We ran r2SCAN on orthorhombic Sn2Ni8Sb (space group Immm) and found that its ε_1 at 633 nm is -8.2 and its imaginary part of the dielectric function at 633 nm is 16.
When monoclinic GaMn2N (space group C2/m) is calculated with r2SCAN, the unscreened plasma energy of the conduction electrons is 3.71 eV, the lowest bare plasma energy over all polarisations is 3.06 eV, the lowest-energy plasmon is 12.62 eV, the negative of the ratio of the real to the imaginary part of the permittivity at 633 nm is 0.17, the solar absorptance α_s (opaque) is 40 % and the T_lum (film thickness 10 nm) is 25 %.